* (100)-oriented FeRuSrGe2 surface in I-4m2, 8.2 Å slab: DFT (PBEsol) surface energy 1.46 J/m²
* (001)-oriented Ni3IrB2 surface in C2/m, 12.0 Å slab: r2SCAN+rVV10 surface energy 2.62 J/m²
* (100)-oriented AlIn2PSb2 surface in I-4m2, 6.6 Å slab: DFT (LDA) (remark: doubtful: it includes the strain energy of another functional's geometry) surface energy 0.67 J/m²
* NbAuSe2 in P63/mmc, (10-10) surface, 8.9 Å film: DFT (r2SCAN) surface energy 0.80 J/m²